* hexagonal SrPdCd4 in P-6m2, no. 187, lattice parameters set to SrPdAg4 values: r2SCAN phonon resistivity ρph perpendicular to c at T = 300 K 18.02 μΩ·cm, c-axis ρe-ph at 300 K 11.94 μΩ·cm, electron-phonon coupling strength λ 0.536, electronic mean free path ℓ at 300 K 8.135 nm
* cubic Ta3NbCo4Ge4 in P-43m, no. 215, ε = +1% along [110], all other strain components zero: MACE-MPA-0+D3(BJ) (machine-learned potential) (remark: without LO-TO splitting) highest Γ-point phonon frequency 254 cm⁻¹
* hexagonal Hf2PdN in P63/mmc, no. 194: HSE06 DOS within ~0.2 eV of EF 0.509 states/eV per atom
* tetragonal CsAgSi2 in P42/mmc, no. 131: AM05 (remark: doubtful: it relaxed to a cell whose proportions differ from the given one's by over 8%) formation energy from the elements 0.54 eV/atom
* tetragonal LaSc2Si3 in P4/mmm, no. 123: PBEsol softest optical mode frequency at q = 0 (negative if unstable) 46.17 cm⁻¹
* cubic Pt2Al in Fm-3m, no. 225: PBEsol DOS within ~0.2 eV of EF 0.321 states/eV per atom, average Fermi velocity 9.656 10⁵ m/s, polarization-averaged intraband plasma energy 7.625 eV, product of resistivity and electron mean free path, averaged over directions 9.404 10⁻¹⁶ Ω m²
* rhombohedral SrCaF4 in R-3m, no. 166: PBEsol+D3 formation energy from the elements -4.18 eV/atom
* Hg2Mn2S3Te in Pm: r2SCAN largest single-site spin moment (m_max) 4.256 μB
* LuWF6 in Fm-3m: r2SCAN+SOC DOS within ~0.2 eV of EF 1.132 states/eV per atom
* orthorhombic MgPtPdGe in Pmmm, no. 47: LDA mean atomic volume 14.7 Å³ per atom
* rhombohedral Ti3Mo2Si2C7 in R3m, no. 160, -2.25% isotropic strain within the (0001) plane: HSE12 computed energy band gap 0.00 eV
* gupeiite (Fe3Si), -2.4% [001] uniaxial strain: HSE06 computed energy band gap 0.00 eV [expt.: unstrained Fe3Si (Fm-3m): band gap 0 eV (metallic, no gap)]